First-principles data

At the DFT-r2SCAN level, Cr2Ni9Pd in P4/mmm shows a mean atoms-in-molecules (AIM) charge on Cr of 0.84 e, a mean atoms-in-molecules (AIM) charge on Ni of -0.14 e and a mean atoms-in-molecules (AIM) charge on Pd of -0.39 e.

At the DFT-r2SCAN level, Sr2V2O7 in Cmc21 shows a mean atoms-in-molecules (AIM) charge on Sr of 1.66 e, a mean atoms-in-molecules (AIM) charge on V of 2.31 e and a mean atoms-in-molecules (AIM) charge on O of -1.14 e.

According to r2SCAN+rVV10, Ca2LaSb2 in P-3m1, no. 164 has a mean atoms-in-molecules (AIM) charge on Ca of 1.33 e, a mean atoms-in-molecules (AIM) charge on La of 1.51 e and a mean atoms-in-molecules (AIM) charge on Sb of -2.09 e.

According to DFT-r2SCAN, Pd8Pt2Bi in C2/m, no. 12 has a mean atoms-in-molecules (AIM) charge on Pd of -0.05 e, a mean atoms-in-molecules (AIM) charge on Pt of -0.19 e and a mean atoms-in-molecules (AIM) charge on Bi of 0.75 e.

According to DFT-r2SCAN, HfVAs in Pnma, no. 62 has a mean atoms-in-molecules (AIM) charge on Hf of 1.31 e, a mean atoms-in-molecules (AIM) charge on V of 0.50 e and a mean atoms-in-molecules (AIM) charge on As of -1.81 e.

At the r2SCAN+rVV10 level, Sr6RhAu in C2/m, no. 12 shows a mean atoms-in-molecules (AIM) charge on Sr of 0.85 e, a mean atoms-in-molecules (AIM) charge on Rh of -2.91 e and a mean atoms-in-molecules (AIM) charge on Au of -2.19 e.

According to r2SCAN+rVV10, WMo3Te4S4 in P-6m2, no. 187 has a mean atoms-in-molecules (AIM) charge on W of 1.50 e, a mean atoms-in-molecules (AIM) charge on Mo of 0.85 e, a mean atoms-in-molecules (AIM) charge on Te of -0.27 e and a mean atoms-in-molecules (AIM) charge on S of -0.74 e.

According to DFT-r2SCAN, BaZn2(BO3)2 in P2_12_12_1, no. 19 has a mean atoms-in-molecules (AIM) charge on Ba of 1.68 e, a mean atoms-in-molecules (AIM) charge on Zn of 1.34 e, a mean atoms-in-molecules (AIM) charge on B of 2.41 e and a mean atoms-in-molecules (AIM) charge on O of -1.53 e.

According to DFT-r2SCAN, La6Mg23Se in Fm-3m, no. 225 has a mean atoms-in-molecules (AIM) charge on La of 1.09 e, a mean atoms-in-molecules (AIM) charge on Mg of -0.22 e and a mean atoms-in-molecules (AIM) charge on Se of -1.52 e.

At the r2SCAN+U level, FrPu2Cl6 in C2/m, no. 12 shows a mean atoms-in-molecules (AIM) charge on Fr of 0.92 e, a mean atoms-in-molecules (AIM) charge on Pu of 1.84 e and a mean atoms-in-molecules (AIM) charge on Cl of -0.77 e.

According to r2SCAN+rVV10, Cs2PoI6 in Fm-3m, no. 225 has a mean atoms-in-molecules (AIM) charge on Cs of 0.85 e, a mean atoms-in-molecules (AIM) charge on Po of 1.17 e and a mean atoms-in-molecules (AIM) charge on I of -0.48 e.

At the r2SCAN+rVV10 level, C18H14ClNO2 in P2_1, no. 4 shows a mean atoms-in-molecules (AIM) charge on C of 0.15 e, a mean atoms-in-molecules (AIM) charge on H of 0.08 e, a mean atoms-in-molecules (AIM) charge on O of -1.18 e, a mean atoms-in-molecules (AIM) charge on N of -1.27 e and a mean atoms-in-molecules (AIM) charge on Cl of -0.27 e.

According to DFT-r2SCAN, Ta3P in P42/n has a mean atoms-in-molecules (AIM) charge on Ta of 0.60 e and a mean atoms-in-molecules (AIM) charge on P of -1.79 e.

According to DFT-r2SCAN, CaVSeO6 in P-31c, no. 163 has a mean atoms-in-molecules (AIM) charge on Ca of 1.69 e, a mean atoms-in-molecules (AIM) charge on V of 2.21 e, a mean atoms-in-molecules (AIM) charge on Se of 2.88 e and a mean atoms-in-molecules (AIM) charge on O of -1.13 e.

At the DFT-r2SCAN level, Ni2IrSe4 in Imma, no. 74 shows a mean atoms-in-molecules (AIM) charge on Ni of 0.47 e, a mean atoms-in-molecules (AIM) charge on Ir of 0.27 e and a mean atoms-in-molecules (AIM) charge on Se of -0.30 e.

At the r2SCAN+rVV10 level, C4H2BrIN2 in Pnma, no. 62 shows a mean atoms-in-molecules (AIM) charge on C of 0.54 e, a mean atoms-in-molecules (AIM) charge on H of 0.13 e, a mean atoms-in-molecules (AIM) charge on N of -1.26 e, a mean atoms-in-molecules (AIM) charge on I of 0.17 e and a mean atoms-in-molecules (AIM) charge on Br of -0.04 e.

At the r2SCAN+U level, CuGaRhO4 in Imma, no. 74 shows a mean atoms-in-molecules (AIM) charge on Cu of 1.15 e, a mean atoms-in-molecules (AIM) charge on Ga of 1.98 e, a mean atoms-in-molecules (AIM) charge on Rh of 1.40 e and a mean atoms-in-molecules (AIM) charge on O of -1.13 e.

According to r2SCAN+rVV10, SbF5 in C2/c, no. 15 has a mean atoms-in-molecules (AIM) charge on Sb of 3.38 e and a mean atoms-in-molecules (AIM) charge on F of -0.68 e.

According to DFT-r2SCAN, Y3Ag4In2 in C2/m, no. 12 has a mean atoms-in-molecules (AIM) charge on Y of 1.67 e, a mean atoms-in-molecules (AIM) charge on Ag of -0.95 e and a mean atoms-in-molecules (AIM) charge on In of -0.60 e.

According to DFT-r2SCAN, AlTa4S8 in F-43m, no. 216 has a mean atoms-in-molecules (AIM) charge on Al of 2.33 e, a mean atoms-in-molecules (AIM) charge on Ta of 1.73 e and a mean atoms-in-molecules (AIM) charge on S of -1.16 e.

At the DFT-r2SCAN level, FePd3Pt4 in I4/mmm, no. 139 shows a mean atoms-in-molecules (AIM) charge on Fe of 1.02 e, a mean atoms-in-molecules (AIM) charge on Pd of 0.06 e and a mean atoms-in-molecules (AIM) charge on Pt of -0.30 e.

According to DFT-r2SCAN, Ba3CaAu4 in P4/mmm has a mean atoms-in-molecules (AIM) charge on Ba of 1.22 e, a mean atoms-in-molecules (AIM) charge on Ca of 1.41 e and a mean atoms-in-molecules (AIM) charge on Au of -1.26 e.

At the DFT-r2SCAN level, Ti5Au6Al in Immm, no. 71 shows a mean atoms-in-molecules (AIM) charge on Ti of 1.40 e, a mean atoms-in-molecules (AIM) charge on Au of -1.50 e and a mean atoms-in-molecules (AIM) charge on Al of 1.99 e.

According to DFT-r2SCAN, Na3YPu2S6 in C2/m has a mean atoms-in-molecules (AIM) charge on Na of 0.87 e, a mean atoms-in-molecules (AIM) charge on Y of 2.03 e, a mean atoms-in-molecules (AIM) charge on Pu of 1.82 e and a mean atoms-in-molecules (AIM) charge on S of -1.38 e.

At the DFT-r2SCAN level, Pd2AuZn9 in P4/mmm, no. 123 shows a mean atoms-in-molecules (AIM) charge on Pd of -0.64 e, a mean atoms-in-molecules (AIM) charge on Au of -0.89 e and a mean atoms-in-molecules (AIM) charge on Zn of 0.24 e.

According to DFT-r2SCAN, Ba2Pt4Zn3Sn in P-4m2, no. 115 has a mean atoms-in-molecules (AIM) charge on Ba of 1.32 e, a mean atoms-in-molecules (AIM) charge on Pt of -1.08 e, a mean atoms-in-molecules (AIM) charge on Zn of 0.37 e and a mean atoms-in-molecules (AIM) charge on Sn of 0.57 e.

At the DFT-r2SCAN level, La2CuAg in Amm2, no. 38 shows a mean atoms-in-molecules (AIM) charge on La of 1.19 e, a mean atoms-in-molecules (AIM) charge on Cu of -1.11 e and a mean atoms-in-molecules (AIM) charge on Ag of -1.27 e.

At the DFT-r2SCAN level, Tl2RuCl2F4 in P-1 shows a mean atoms-in-molecules (AIM) charge on Tl of 0.87 e, a mean atoms-in-molecules (AIM) charge on Ru of 1.95 e, a mean atoms-in-molecules (AIM) charge on Cl of -0.52 e and a mean atoms-in-molecules (AIM) charge on F of -0.66 e.

According to DFT-r2SCAN, Au7GaGe2 in Cmmm has a mean atoms-in-molecules (AIM) charge on Au of -0.29 e, a mean atoms-in-molecules (AIM) charge on Ga of 0.78 e and a mean atoms-in-molecules (AIM) charge on Ge of 0.62 e.

According to r2SCAN+rVV10, PaS2Cl in Cmcm, no. 63 has a mean atoms-in-molecules (AIM) charge on Pa of 2.39 e, a mean atoms-in-molecules (AIM) charge on S of -0.89 e and a mean atoms-in-molecules (AIM) charge on Cl of -0.61 e.

According to DFT-r2SCAN, Mg4AgAu2 in R-3m, no. 166 has a mean atoms-in-molecules (AIM) charge on Mg of 1.55 e, a mean atoms-in-molecules (AIM) charge on Ag of -1.05 e and a mean atoms-in-molecules (AIM) charge on Au of -2.58 e.

According to DFT-r2SCAN, Ca8RhPt2 in Cm, no. 8 has a mean atoms-in-molecules (AIM) charge on Ca of 1.12 e, a mean atoms-in-molecules (AIM) charge on Rh of -2.95 e and a mean atoms-in-molecules (AIM) charge on Pt of -2.99 e.